{"formula": "Ta2Nb2AsBi3", "sg": "C2", "xc": "DFT-LDA", "density of states within about 0.2 eV of the Fermi level [states/eV per atom]": 0.276}
{"formula": "HgCuPb2O4", "sg": "P4/mmm", "xc": "WC", "density of states within about 0.2 eV of the Fermi level [states/eV per atom]": 0.113}
{"formula": "CoSe", "sg": "P63/mmc", "case": "+1.5% uniaxial strain along [0001], other dimensions held", "xc": "PBE+rVV10L", "density of states within about 0.2 eV of the Fermi level [states/eV per atom]": 0.949}
{"formula": "TiSnS2Se2", "case": "2D sheet", "xc": "r2SCAN meta-GGA", "density of states within about 0.2 eV of the Fermi level [states/eV per atom]": 0.187}
{"formula": "CrPAs", "sg": "C2/m", "xc": "DFT-LDA", "density of states within about 0.2 eV of the Fermi level [states/eV per atom]": 0.279}
{"formula": "MgSiAs2", "sg": "P3m1", "xc": "GGA-PBEsol", "density of states within about 0.2 eV of the Fermi level [states/eV per atom]": 0.258, "mean Fermi velocity [10⁵ m/s]": 2.959}
{"formula": "WTiN2", "sg": "P-6m2", "xc": "GGA-PBEsol", "density of states within about 0.2 eV of the Fermi level [states/eV per atom]": 0.468, "mean Fermi velocity [10⁵ m/s]": 2.469}
{"formula": "AgAu", "sg": "R-3m", "xc": "PBE+SOC", "density of states within about 0.2 eV of the Fermi level [states/eV per atom]": 0.294, "mean Fermi velocity [10⁵ m/s]": 12.73}
{"formula": "GeHg2SnO5", "sg": "P3m1", "xc": "LAK", "density of states within about 0.2 eV of the Fermi level [states/eV per atom]": 0.161}
{"formula": "Pt", "sg": "Fm-3m", "xc": "GGA-PBE", "density of states within about 0.2 eV of the Fermi level [states/eV per atom]": 1.884, "mean Fermi velocity [10⁵ m/s]": 4.061, "shear modulus (Hill average) [GPa]": 58.68, "Young's modulus (Hill average) [GPa]": 163.3, "elastic constant C11 [GPa]": 311.2, "elastic constant C12 [GPa]": 220.0, "expt.": "shear modulus = 64.1 GPa, Young's modulus = 170 GPa (polycrystal, wire), C11 = 358 GPa (fcc), C12 = 250.7 GPa (single crystal, 300 K)"}
{"formula": "MoTiN2", "sg": "P-6m2", "xc": "r2SCAN meta-GGA", "density of states within about 0.2 eV of the Fermi level [states/eV per atom]": 0.411, "mean Fermi velocity [10⁵ m/s]": 4.364}
{"formula": "Al2PtTi", "sg": "Fm-3m", "xc": "GGA-PBEsol", "density of states within about 0.2 eV of the Fermi level [states/eV per atom]": 0.703, "mean Fermi velocity [10⁵ m/s]": 2.751, "spin polarisation near the Fermi level [%]": 61.66, "shear modulus (Hill average) [GPa]": 58.82, "Young's modulus (Hill average) [GPa]": 156.4, "elastic constant C11 [GPa]": 198.2}
{"formula": "Sn2NiCu3Ag2", "sg": "Pm", "xc": "GGA-PBE", "density of states within about 0.2 eV of the Fermi level [states/eV per atom]": 0.412}
{"formula": "CuSe", "sg": "P4/nmm", "case": "under biaxial strain of +1.6% in the (001) plane", "xc": "PBE+D3", "density of states within about 0.2 eV of the Fermi level [states/eV per atom]": 0.737, "energy relative to the unstrained cell [meV/atom]": 2.617, "mean in-plane stress, positive in tension [GPa]": 1.240}
{"formula": "Ni3B", "sg": "R-3c", "xc": "PW91", "remark": "doubtful", "density of states within about 0.2 eV of the Fermi level [states/eV per atom]": 0.462}
{"formula": "bcc Fe", "sg": "Im-3m", "xc": "LDA+SOC", "density of states within about 0.2 eV of the Fermi level [states/eV per atom]": 0.997, "mean Fermi velocity [10⁵ m/s]": 3.750, "largest spin moment on one atom [μB]": 2.196, "expt.": "ordered moment = 2.2 μB (for Fe, polarized neutron diffraction)"}
{"formula": "NbP", "sg": "P-6m2", "case": "under biaxial strain of -2.25% in the (10-10) plane", "xc": "GGA-PBEsol", "density of states within about 0.2 eV of the Fermi level [states/eV per atom]": 0.302, "mean Fermi velocity [10⁵ m/s]": 3.430, "energy relative to the unstrained cell [meV/atom]": 19.19, "mean in-plane stress, positive in tension [GPa]": -8.543}
{"formula": "MoZrN2", "sg": "P-6m2", "case": "under biaxial strain of +0.5% in the (0001) plane", "xc": "r2SCAN meta-GGA", "density of states within about 0.2 eV of the Fermi level [states/eV per atom]": 0.379, "mean Fermi velocity [10⁵ m/s]": 4.584, "energy relative to the unstrained cell [meV/atom]": 1.079, "mean in-plane stress, positive in tension [GPa]": 2.760}
{"formula": "ordered W0.5Mo1.5N", "sg": "Imm2", "xc": "GGA-PBE", "density of states within about 0.2 eV of the Fermi level [states/eV per atom]": 0.558}
{"formula": "PbCuLiN2", "sg": "P-4m2", "xc": "WC", "remark": "doubtful", "density of states within about 0.2 eV of the Fermi level [states/eV per atom]": 0.165}
{"formula": "ZnCr4SiC2", "sg": "P-6m2", "xc": "GGA-PBE", "density of states within about 0.2 eV of the Fermi level [states/eV per atom]": 0.688}
{"formula": "MnBC", "sg": "P-6m2", "xc": "GGA-PBEsol", "density of states within about 0.2 eV of the Fermi level [states/eV per atom]": 0.318, "mean Fermi velocity [10⁵ m/s]": 4.666, "spin polarisation near the Fermi level [%]": -40.85, "largest spin moment on one atom [μB]": 3.385}
{"formula": "AgPtCoRu", "sg": "Pmmm", "case": "under 3 GPa pressure", "xc": "GGA-PBEsol", "density of states within about 0.2 eV of the Fermi level [states/eV per atom]": 1.503, "mean Fermi velocity [10⁵ m/s]": 2.580, "spin polarisation near the Fermi level [%]": -23.43, "largest spin moment on one atom [μB]": 1.650}
{"formula": "AlRu2Ta", "sg": "P4/mmm", "case": "-1.5% uniaxial strain parallel to [100]", "xc": "GGA-PBE", "density of states within about 0.2 eV of the Fermi level [states/eV per atom]": 0.248, "mean Fermi velocity [10⁵ m/s]": 4.686, "energy relative to the unstrained cell [meV/atom]": 3.733, "uniaxial stress, positive in tension [GPa]": -5.099}